Sm2O2(SO4) (C2/c): calculated and measured properties

Density
- calculated, r2SCAN meta-GGA: 6.32 g/cm³
- measured: 6.45 g/cm³ (X-ray density)